First-principles data

formula & space group & case & theory & volume per atom [Å³/atom] \\
\hline
Ga5AsSb4 & Imm2 & +1.5% uniaxial strain along [100] & DFT-PBE & 28.9 \\